Computed values

## NbWS3Se in P3m1, ε_[11-20] = -2%, uniaxial
PBE+D3(BJ) results
D(E) averaged from about 0.2 eV below to about 0.2 eV above E_F: 0.447 states/eV per atom
E_strain: 4.559 meV/atom
stress along the uniaxial loading direction (positive for tension): -4.061 GPa

## BaZrO2Cl2 in P4mm, under 8 GPa pressure
DFT (PBEsol) results
volumetric change: -11.92 %

## ZrCl4 in P2/c, under 6 GPa pressure
GW (G0W0 from PBE) results
theoretical bandgap energy: 4.97 eV

## LiAlO2 in P3m1
r2SCAN meta-GGA results
crystallographic density D_x: 2.781 g/cm³
avg. NN distance r_NN: 1.767 angstrom
length of lattice vector a: 3.044 angstrom
c: 4.904 angstrom
⟨d⟩ from the Li site to its 4 NNs: 1.901 angstrom
experiment: LiAlO2 (phase not stated): density = 2.55 g/cm³

## GaAl2P2As in Cm
PBE0@PBE results
theoretical bandgap energy: 2.69 eV

## SnC8Si in Cm
PET-OMat-S (machine-learned potential) results
volume per atom: 8.3 Å3/atom

## Ag2PbGeSe4 in I-4, ε_[110] = +2%, uniaxial
MACE-MPA-0 (machine-learned potential) results
E_strain: 0.546 meV/atom
stress along the uniaxial loading direction (positive for tension): 0.279 GPa

## YInN2 in R-3m, using the ScInN2 cell parameters
GW (G0W0 from PBE) results
theoretical bandgap energy: 2.84 eV

## Co2Pd3Si10 in I4/mmm, -0.8% (001) biaxial strain
MACE-MPA-0 (machine-learned potential) results
E_strain: 0.555 meV/atom
direction-averaged in-plane stress σ_ip (positive for tension): -0.746 GPa

## PdFeCoNi in Pmm2
MACE-MPA-0 (machine-learned potential) results
E_f: 0.02 eV/atom

## WTiO4 in Cmmm
DFT (PBE) results
length of lattice vector a: 6.685 angstrom
cell length b: 6.925 angstrom
c: 2.875 angstrom
crystallographic density D_x: 7.378 g/cm³
avg. NN distance r_NN: 1.991 angstrom

## paraelectric LiNbO3 in R-3c, -3% (0001) biaxial strain
DFT (PBEsol) results
strain along the (0001) plane normal: 2.459 %

## B1 ScSe, ε_[111] = +0.8%, uniaxial
DFT (PBE) results
D(E) averaged from about 0.2 eV below to about 0.2 eV above E_F: 0.643 states/eV per atom
average electron speed at the Fermi level: 6.222 10⁵ m/s
E_strain: 0.256 meV/atom
stress along the uniaxial loading direction (positive for tension): 0.499 GPa

## ordered Sc0.75Al0.25N in Cmmm
RPBE results
theoretical bandgap energy: 0.28 eV

## MnFeSi in P63/mmc
DFT (PBEsol) results
magnetic moment: 0.88 μB/atom

## TaNbO5 in P2/m
DFT (PBEsol) results
volume per atom: 17.3 Å3/atom

## Ge3Si in P-6m2, -1% uniaxial strain along [0001]
PBE0 results
theoretical minimum direct energy gap: 1.326 eV

## RuIr in P3m1
DFT (PBEsol) results
volume per atom: 13.7 Å3/atom

## LaYAl2O6 in R32, ε_[11-20] = +2.4%, uniaxial
vdW-DF-cx results
remark: doubtful: the cells may differ in a second way, such as a distortion that only some of them made, so their differences needn't come from the stated change
harmonic mean of the directional hole effective masses: 1.070 m_e

## ordered Ba0.5Ca0.5Mg2P2 in P2/m
GLLB-SC results
harmonic mean of the directional hole effective masses: 0.427 m_e

## AgGaSSe in P-6m2
PBE+D3 results
remark: doubtful: it includes the strain energy of another functional's geometry
E_f: -0.14 eV/atom

## ordered Cd0.5Hg0.5S0.5Se0.5 in P3m1
DFT (PBEsol) results
minimum optical phonon frequency ω_min at the Γ point (imaginary modes negative): 27.24 cm-1

## MgZn3S2Se2 in Pm, +1.2% shear strain between [001] and [100]
PET-OMat-S (machine-learned potential) results
E_strain: 0.240 meV/atom
shear stress τ: 0.275 GPa

## BaPb2P2 in P-3m1
DFT (PBEsol) results
minimum optical phonon frequency ω_min at the Γ point (imaginary modes negative): 43.70 cm-1

## FeCo4Ni3 in P3m1
MEAM (force field) results
remark: without LO-TO splitting
highest-frequency Γ mode without LO–TO splitting: 302 cm-1

## GaAlNAs in P3m1, +2% biaxial (0001) strain at constant perpendicular cell length
DFT (PBE) results
D(E) averaged from about 0.2 eV below to about 0.2 eV above E_F: 0.139 states/eV per atom
E_strain: 7.848 meV/atom
direction-averaged in-plane stress σ_ip (positive for tension): 3.515 GPa

## Ta4Co7Ag in C2/m
EAM (force field) results
volume per atom: 13.7 Å3/atom

## Pb3HfTi2O9 in Pm
MACE-MPA-0 (machine-learned potential) results
volume per atom: 14.4 Å3/atom

## ordered Hf0.5Zr0.5O2 in Pban
DFT (PBE) results
volume per atom: 11.4 Å3/atom

## AuCo4InS8 in F-43m, under 4 GPa pressure
DFT (PBE) results
volume per atom: 16.3 Å3/atom

## PtCu4 in R-3m, +1% (0001) biaxial strain
MEAM (force field) results
E_strain: 2.118 meV/atom
direction-averaged in-plane stress σ_ip (positive for tension): 2.592 GPa

## Al3PSb2 in I-4m2
DFT (PBE) results
theoretical minimum direct energy gap: 0.845 eV